Within HSE06 hybrid DFT, the Fe_{Ga}–F_{O} center in monoclinic gallium(III) oxide (charge +1, spin 5/2, on the O site with 3 Ga at a mean 1.91 Å and the Ga site with 6 O at a mean 2.00 Å, about C1 symmetry, nucleus: F with 2 Ga at 1.92 to 2.20 Å and 1 Fe at 2.19 Å, part of the defect, 2.19 Å from the atom with the most spin) (remark: in a test radical the isotropic part was over 25% off the all-electron value) is found to have an isotropic ¹⁹F hyperfine coupling constant of 46.9 MHz and an anisotropic hf coupling A_aniso of ¹⁹F (A∥ = A_iso + 2A_aniso) of 15.1 MHz.